Calculations on PuK2CsO5 (space group Immm) with HSE yield a calculated least direct gap of 3.17 eV.
With r²SCAN shifted to the HSE06 gap, we obtain for Ag3PSe4 (space group P-43n) a direct absorption at 589 nm of 2.0 per μm and an efficiency of an ideal solar cell 0.5 μm thick by direct absorption of 16.7 %.